* isolated slab with 8 metal-atom layers built from bulk ferroelectric Pca21 ZrO2 in the (011) orientation, P ∥ c, 3 HCl(ads) per face, 38 Å² cell: r²SCAN+rVV10 (remark: not checked against measurements; it may have no barrier to the lower form; only metastable) vertical distance from cation layer 1 to cation layer 2, counted from the surface with positive bound charge 1.629 Å, vertical distance from cation layer 2 to cation layer 3, counted from the surface with positive bound charge 1.870 Å, vertical distance from cation layer 3 to cation layer 4, counted from the surface with positive bound charge 1.791 Å, vertical distance from cation layer 4 to cation layer 5, counted from the surface with positive bound charge 1.836 Å, vertical distance from cation layer 5 to cation layer 6, counted from the surface with positive bound charge 1.767 Å, vertical distance from cation layer 6 to cation layer 7, counted from the surface with positive bound charge 1.920 Å
* free-standing (110) slab of tetragonal (P42/nmc) HfO2 with 6 cation layers, indexed using lattice constants 3.6 × 3.6 × 5.2 Å, double-sided O adsorption as peroxo species, +1 O per face per lateral cell of 26 Å²: r²SCAN+rVV10 (remark: not checked against measurements; it may have no barrier to the lower form; only metastable) d_1,2 (cation layers numbered from the surface, mean of both surfaces) 2.561 Å, d_2,3 (cation layers numbered from the surface, mean of both surfaces) 2.558 Å, d_3,4 (cation layers numbered from the surface, mean of both surfaces) 2.525 Å
* unsupported (-101) nanosheet comprising 8 cationic layers of m-Hf0.5Zr0.5O2 (P21/c), alternating Hf and Zr planes, +1.5% biaxial strain, clean surfaces: r²SCAN+rVV10 (remark: not checked against measurements) d_1,2 (cation layers numbered from the surface, mean of both surfaces) 1.702 Å, d_2,3 (cation layers numbered from the surface, mean of both surfaces) 1.816 Å, d_3,4 (cation layers numbered from the surface, mean of both surfaces) 1.977 Å, d_4,5 (cation layers numbered from the surface, mean of both surfaces) 1.852 Å